First-principles data

With r2SCAN+rVV10, we obtain for BaH₂Cl₄ [Fddd] a minimum H–Cl interatomic distance of 1.55 Å and a minimum Ba–Cl interatomic distance of 3.13 Å.

Calculations on FeNi2InN [P4/mmm] with r²SCAN yield an ε″ (interband, 3 eV) of 14 and an ε″ (interband, 5 eV) of 13.

Calculations on Ag₂SeS [Cm] with r²SCAN yield a volume-normalized absorption cross section of a small nanosphere in water (400–700 nm) of 43 μm²/μm³ and a volume-normalized absorption cross section of a small nanosphere in water (700–1350 nm) of 4.4 μm²/μm³.

With r2SCAN+rVV10, we obtain for BaScTe₂F [P4/mmm] a volume per atom of 28.0 Å³ per atom.